First-principles data

formula, case, theory, remark, magnitude of the vacuum potential step across the slab [eV], "Δ(E_vac − E_VBM) relative to the bare film (bulk VBM, mean of the two faces) [eV]"
vacuum-separated ZrO2 (011) slab containing 8 cation layers and constructed from the monoclinic structure (space group P21/c), "NH substituted for O on both faces, 1 per face per 38 Å² cell", r2SCAN+rVV10, not checked against measurements; sensitive to the arrangement of H, 0.00, 0.04
a free-standing (111) film of 5 cation layers cut from monoclinic (P21/c) HfO2, with 3 H2O taken up on each face per 49 Å² cell, r2SCAN+rVV10, not checked against measurements; sensitive to the arrangement of H, 0.00, -0.69